DFT results

Sc3MoO6 (R-3); r2SCAN+U; G: 75 GPa; elastic modulus: 197 GPa
CsCdP (Cmcm, orthorhombic); DFT-r2SCAN; net magnetization: 0.00 μB per atom